{"formula": "clean m-HfO₂(1̄11)", "case": "C atom (in C9H17N2Zr; bonded to 3 H and N; 1.6 Å above the adsorbate-free surface's top heavy atom) of the adsorbed product of the step ZrCp(NMe2)3 → Zr(C5H5)(NMe2)2* + NMe2*, coverage 0.76 per nm²", "xc": "HSE06 ΔSCF on r²SCAN+rVV10 geometries", "remark": "its lab check passed, but had no case like this; the product may have lower forms", "core-level C 1s binding energy (from the vacuum level of the adsorbate-free surface, calibrated to one measured line) [eV]": 291.12}
{"formula": "amorphous oxide with a metal composition of In:Ga:Zn = 2:1:1", "case": "O atom (bonded to 3 In; 3.84 Å from the defect) at interstitial H (charge -1; as a hydroxyl; nearest metals In at 2.4 Å, Ga at 2.5 Å, In at 2.8 Å, In at 2.8 Å and In at 3.2 Å)", "xc": "LAK on r²SCAN geometries", "remark": "such values missed their lab check; a learned potential made the glass; it may ionize in a larger cell; metals trap two of the electrons, and in HSE06 such forms are almost never as stable as charge +1; includes a lasting rearrangement of the glass", "quadrupole coupling C_Q of ¹⁷O [MHz]": 3.42}
{"formula": "beta-Ga₂O₃", "case": "beryllium atom occupying a gallium lattice site (Be_{Ga}), on the Ga site with 4 O neighbours at a mean 1.84 Å, net spin 1 μB at charge 0 and 0 μB at charge -1", "xc": "HISS", "remark": "the host also self-traps holes; such barriers missed their lab check, and real ones can be far lower", "Marcus capture barrier (hole capture at charge -1) [eV]": 0.00}
{"formula": "Si4O5N2 on Si(001)", "case": "N atom (bonded to 3 Si at 1.71 to 1.93 Å; 4.2 Å from the defect's centre; 4.1 Å into the amorphous Si4O5N2 from the other interface) at a Si dangling bond (backed by two N and one O) with added O (charge -1; 2.7 Å into the amorphous Si4O5N2 from the interface) in a stack", "xc": "r²SCAN ΔSCF on HSE06 geometries", "remark": "atoms' shifts narrowly missed their lab check; one small model of the interface", "core-level N 1s binding-energy shift (relative to the mean line inside the amorphous Si4O5N2 without the defect) [eV]": -1.74}
{"formula": "elementary step Ni(cyclo[CCHCHCHCH])(NO)* → Ni(NO)* + cyclo[CCHCHCHCH]* over Ni₂Al₃(101̄1) with Al termination", "xc": "rev-vdW-DF2", "remark": "this method puts whole depositions too far uphill; a ligand is bound by another atom than usual", "reaction energy (each species adsorbed separately) [eV]": -0.47}
{"formula": "Zn atom dissolved interstitially in amorphous Ta₃N₅", "case": "Fermi level at mid-gap", "xc": "PBEsol on r²SCAN geometries", "remark": "not checked against measurements; a learned potential made the glass", "most stable charge state [e]": 2}
{"formula": "cubic In₂O₃ (space group Ia-3) in which B replaces 3.12% of the In atoms (9.5×10²⁰ cm⁻³)", "case": "periodic array of neutral dopants, site beside 6 O, at the undoped r2SCAN lattice, site symmetry 1", "xc": "r²SCAN", "remark": "not checked against measurements; another form is close in energy, and other methods may prefer it", "linear lattice strain per dopant density [Å³]": -1.62, "theoretical change in the band gap from the dopants' lattice strain alone [eV]": 0.026}
{"formula": "elementary step N₂O* → N₂* + O* on Ir(111) precovered with 1.9 cyclopentadienyl groups per nm²", "case": "1.61 nm² cell", "xc": "r²SCAN+rVV10//rev-vdW-DF2", "remark": "the same calculation in rev-vdW-DF2 missed its lab check on clean surfaces' barriers; the layer rearranges into a lower form than its reference; the layer has a lower arrangement that the search missed; counts from the reactant's rearranged layer; the top may be too high, as its layer is in a higher form than the reactant's", "activation barrier from the adsorbed reactant [eV]": 0.15}
{"formula": "otherwise adsorbate-free GaP(110)", "case": "reaction AsH2* + H* → AsH* + H2(g) (elimination from an adsorbed fragment; the group's H leaves with the other site's H) at two bonded surface atoms (Ga-AsH2 and P-H), 1.25 nm² cell", "xc": "r²SCAN+rVV10", "remark": "not checked against measurements", "reaction energy (to the separated products) [eV]": 0.77, "reaction energy (to the adsorbed products, before desorption) [eV]": 0.72, "desorption energy of the gaseous product [eV]": 0.05}
{"formula": "the gas-phase ligand exchange SiH2I2 + SiCl(CH3)3 → SiH2ClI + SiI(CH3)3", "xc": "ωB97X-D3(BJ)", "Si-I distance (reacting bond in the first reactant) [Å]": 2.41, "Si-I Mayer bond order (reacting bond in the first reactant)": 1.18, "Hirshfeld charge on the Si in the first reactant [e]": 0.24, "Si-Cl distance (reacting bond in the second reactant) [Å]": 2.08, "Si-Cl Mayer bond order (reacting bond in the second reactant)": 1.09, "Hirshfeld charge on the Si in the second reactant [e]": 0.39}
{"formula": "hexagonal La2O3", "sg": "P-3m1", "case": "C on O's site, net spin 2 μB at charge 0 and 1 μB at charge -1", "xc": "DD-r²SCAN", "remark": "the host also self-traps holes; such values missed their lab check", "vertical emission energy if radiative (hole capture at charge -1) [eV]": 2.80, "vertical photoionization energy (hole release from charge 0) [eV]": 4.32}
{"formula": "gaseous Ge(Me-amd)2", "case": "name: bis(N,N'-dimethylacetamidinato)germanium", "xc": "ωB97X-D3(BJ)", "zero-point energy [eV]": 7.169}